Computed values

Au2V4C3 in P-3m1, No. 164 was studied in r2SCAN, where its V/N equals 11.4 Å3/atom.

Ti6AlO3 in R-3m, No. 166 was studied in r2SCAN, where its V/N equals 12.5 Å3/atom.